Simulation summary

crystal; functional; shortest bond from adsorbate C to surface Rh [Å]; shortest bond from adsorbate H to surface Rh [Å]; longest C-H bond length within the adsorbate [Å]; C-C bond length within the adsorbate [Å]
C₂H₅(ads) on Rh(100); rev-vdW-DF2; 2.09; 1.89; 1.16; 1.52